{"formula": "VCr2O6", "sg": "P42/mnm", "case": "Fe substituting for V, 1 in 4", "xc": "PBEsol", "remark": "doubtful: the moment doesn't fit the electron count, so bands are partly filled on this k-mesh", "calculated gap between the highest occupied and lowest unoccupied levels [eV]": 0.000}
{"formula": "In5GaN6", "sg": "P3m1", "case": "O substituting for N (site 6 of 6), 5.56% O", "xc": "WC", "calculated gap between the highest occupied and lowest unoccupied levels [eV]": 0.000}
{"formula": "SiGe7", "sg": "P-42m", "case": "neutral Si vacancy, under -1.5% of biaxial strain in the (001) plane, 32-atom cell", "xc": "r2SCAN", "calculated gap between the highest occupied and lowest unoccupied levels [eV]": 0.000}
{"formula": "Ge2 Si1 Sn1", "sg": "Pm", "case": "neutral Li interstitial, supercell size: 24 atoms", "xc": "PBEsol", "calculated gap between the highest occupied and lowest unoccupied levels [eV]": 0.000}
{"formula": "B2NP", "sg": "R3m", "case": "neutral B vacancy (next to 1 N), 28-atom cell", "xc": "GFN1-xTB (tight binding)", "calculated gap between the highest occupied and lowest unoccupied levels [eV]": 0.000}
{"formula": "Cd3 Hg3 S2 Se4", "sg": "P3m1", "case": "neutral vacancy on the Hg sublattice (site 2 of 3), supercell size: 36 atoms", "xc": "LDA", "calculated gap between the highest occupied and lowest unoccupied levels [eV]": 0.000}
{"formula": "Mo1 Te4 W1", "sg": "P6̄m2", "case": "Br on the Te site (next to 3 W), 1-in-16 doping, with +1% equibiaxial strain parallel to (0001)", "xc": "LDA", "calculated gap between the highest occupied and lowest unoccupied levels [eV]": 0.000}
{"formula": "Hg1 Te2 Zn1", "sg": "R3m", "case": "Au on the Zn site, 1 out of 7", "xc": "PBEsol", "calculated gap between the highest occupied and lowest unoccupied levels [eV]": 0.000}